First-principles data

* HoTe2O5Cl (No. 2): r²SCAN+rVV10 electrons per atom (filled shells, Ho 5d) 1.1, band centre from the valence band top (filled shells, Ho 5d) -3.59 eV, electrons per atom (filled shells, Te 5s) 1.4, band centre from the valence band top (filled shells, Te 5s) -8.46 eV, electrons per atom (filled shells, Te 5p) 1.9, band centre from the valence band top (filled shells, Te 5p) -4.58 eV
* BiNi2SbO6 (R3): r²SCAN+U magnetic moment 0.0 μB/atom
* NiPdAgIn (No. 216): r2SCAN meta-GGA colour CIELAB (L*) 82, colour CIELAB (a*) 0.00, colour CIELAB (b*) 7, colour CIELAB (C*) 7
* CsAmCdPo3 (No. 63): r²SCAN+rVV10 sizes of spin moments (with spin-orbit coupling, Am) 6.20 μB
* La6AsP3S2 (No. 12): r²SCAN+rVV10 formation energy -2.1 eV/atom
* layered perovskite Li2SrTa2O7 (No. 139): r2SCAN meta-GGA electrons per atom (filled shells, Ta 5d) 2.4, band centre from the valence band top (filled shells, Ta 5d) -3.82 eV, electrons per atom (filled shells, O 2p) 5.0, band centre from the valence band top (filled shells, O 2p) -2.31 eV
* C18H22N2O4 (No. 2): HSE06 hybrid DFT theoretical band gap 5.3 eV
* CaYbI4 (No. 12): HSE06 hybrid DFT theoretical least direct gap 3.12 eV, theoretical band gap with spin-orbit coupling 2.50 eV, theoretical least direct gap with spin-orbit coupling 2.51 eV
* La6Cu2Ag (No. 71): r2SCAN meta-GGA formation energy -0.1 eV/atom
* TaRu6In5 (No. 65): r2SCAN meta-GGA plasma frequency 4.22 eV, rms Fermi velocity 4.40 ×10⁵ m/s, resistivity times mean free path 13.2 ×10⁻¹⁶ Ω m², lowest plasma frequency 3.77 eV, highest plasma frequency 4.79 eV, resistivity times mean free path along best axis 10.9 ×10⁻¹⁶ Ω m²
* WAlGe (No. 43): r2SCAN meta-GGA reflectance (450 nm) 46 %, reflectance (550 nm) 46 %, reflectance (633 nm) 49 %, reflectance (650 nm) 49 %
* Au2GaSb (No. 160): r2SCAN meta-GGA plasma frequency 7.05 eV, rms Fermi velocity 10.8 ×10⁵ m/s, resistivity times mean free path 11.1 ×10⁻¹⁶ Ω m², lowest plasma frequency 6.64 eV, highest plasma frequency 7.25 eV, resistivity times mean free path along best axis 10.6 ×10⁻¹⁶ Ω m²
* Sc12Ni5Al (Immm): r2SCAN meta-GGA nearest neighbours (Ni–Ni) 2.34 Å, nearest neighbours (Sc–Ni) 2.49 Å, nearest neighbours (Sc–Al) 3.05 Å
* K3TlCl6 (P21/c): r²SCAN+rVV10 mean Bader basin volume (K) 21.3 Å³, mean Bader basin volume (Tl) 17.5 Å³, mean Bader basin volume (Cl) 35.3 Å³
* C20H24BrNO3 (No. 1): r²SCAN+rVV10 formation energy -0.2 eV/atom
* AsTe (No. 2): r²SCAN+rVV10 elastic constant (C11) 43.0 GPa, elastic constant (C12) 18.7 GPa, elastic constant (C13) 15.9 GPa, elastic constant (C22) 24.0 GPa, elastic constant (C23) 3.7 GPa, elastic constant (C33) 43.5 GPa
* Sr2ZnTeS5 (No. 36): r²SCAN shifted to the HSE06 gap theoretical onset above band gap 0.62 eV, onset of direct absorption at 10 per μm 2.36 eV, direct absorption at 589 nm 4.8 per μm, efficiency of an ideal solar cell 0.5 μm thick by direct absorption 17.1 %
* MgMn2Se3 (No. 71): r2SCAN meta-GGA electrons per atom (filled shells, Mn 3d) 5.3, band centre from the valence band top (filled shells, Mn 3d) -2.98 eV, electrons per atom (filled shells, Se 4p) 5.2, band centre from the valence band top (filled shells, Se 4p) -2.96 eV
* YScAu4 (No. 123): r2SCAN meta-GGA states at the Fermi level 0.35 per eV per atom
* Sc3Ni2PdGa3 (No. 189): r2SCAN meta-GGA mean Bader basin volume (Sc) 10.9 Å³, mean Bader basin volume (Ni) 18.9 Å³, mean Bader basin volume (Pd) 20.1 Å³, mean Bader basin volume (Ga) 17.9 Å³
* CaScAl (No. 194): r2SCAN meta-GGA nearest neighbours (Sc–Al) 2.94 Å, nearest neighbours (Ca–Ca) 3.34 Å
* La2ONBr (No. 12): r2SCAN meta-GGA electron density of states mass 3.5 m_e, effective density of conduction states at 300 K 1.7e+20 per cm³, distance to the next conduction band 0.70 eV, hole mass 2.2 m_e, hole density of states mass 5.2 m_e, effective density of valence states at 300 K 3e+20 per cm³
* BaMn3Ti18O38 (No. 2): HSE06 hybrid DFT sizes of the largest moments within atomic spheres (Mn) 4.31 μB, sizes of the largest moments within atomic spheres (Ti) 0.63 μB
* Sc2Pd2Bi (P4/mbm): r2SCAN meta-GGA volume 20 Å³/atom